{"formula": "diamond cubic silicon", "sg": "Fd-3m, no. 227", "case": "interstitial nitrogen atom adjacent to a substitutional tin dopant (N_i–Sn_Si), most favourable atomic arrangement for each defect charge", "xc": "DFT-HSE06", "remark": "a charge isn't stable at this strain", "(0/-1) transition level above the valence band maximum under +2% biaxial (001) in-plane strain, for the lowest-energy orientation [eV]": 0.900}
{"formula": "germanium-I", "case": "substitutional cobalt dopant (Co_Ge), most favourable atomic arrangement for each defect charge", "xc": "DFT-HSE06", "remark": "a charge isn't stable at this strain", "(0/-1) transition level above the valence band maximum under +2% biaxial (001) in-plane strain, for the lowest-energy orientation [eV]": -0.123}
{"formula": "cubic diamond (carbon)", "case": "substitutional iridium dopant (Ir_C), most favourable atomic arrangement for each defect charge", "xc": "DFT-HSE06", "remark": "it may have changed its form", "(0/-1) transition level above the valence band maximum under +2% biaxial (001) in-plane strain, for the lowest-energy orientation [eV]": 3.940}
{"formula": "zinc-blende SiGe", "sg": "F-43m", "case": "B on Ge's site next to interstitial H, an ordered alloy, in its lowest form at each charge", "xc": "DFT-HSE06", "remark": "the pair may not be bound; a charge isn't stable at this strain; not checked against measurements", "(0/-2) transition level above the valence band maximum under +2% biaxial (001) in-plane strain, for the lowest-energy orientation [eV]": 0.832}